When LaTe2 (space group P4/nmm) is calculated with r2SCAN + SOC (remark: The undoped crystal's own electrons and holes change the coefficient by 10 μV/K or more up to 10²⁰ per cm³ at 300 K, up to 10²¹ at 600 K and up to 10²¹ at 900 K, and the second set's often at heavier doping and lower temperature too. Those values hang on the overlap, and on giving electrons and holes the same relaxation time. r2SCAN can close a real gap), the undoped thermopower S at 300 K with relaxation time inversely proportional to the DOS is 7 uV/K. We ran r2SCAN + SOC on Ge₂Sb₂S₅ (space group No. 164) (remark: The undoped crystal's own electrons and holes change the coefficient by 10 μV/K or more up to 10²⁰ per cm³ at 300 K, up to 10²⁰ at 600 K and up to 10²¹ at 900 K, and the second set's often at heavier doping and lower temperature too. Those values, of which some even have their sign reversed, hang on the overlap, and on giving electrons and holes the same relaxation time. r2SCAN can close a real gap. HSE06 gives these bands a gap of 0.07 eV) and found that its undoped thermopower S at 300 K with relaxation time inversely proportional to the DOS is -5 uV/K. We ran r2SCAN + SOC on GeNb₂O₆ (space group No. 15) and found that its undoped thermopower S at 900 K with relaxation time inversely proportional to the DOS is 512 uV/K. We ran r2SCAN + SOC on BaAl₂Si₂ (space group No. 62) (remark: The undoped crystal's own electrons and holes change the coefficient by 10 μV/K or more up to 10²⁰ per cm³ at 300 K, up to 10²⁰ at 600 K and up to 10²¹ at 900 K, and the second set's often at heavier doping and lower temperature too. Those values, of which some even have their sign reversed, hang on the overlap, and on giving electrons and holes the same relaxation time. r2SCAN can close a real gap. HSE06 gives these bands no gap) and found that its undoped thermopower S at 300 K with relaxation time inversely proportional to the DOS is -9 uV/K.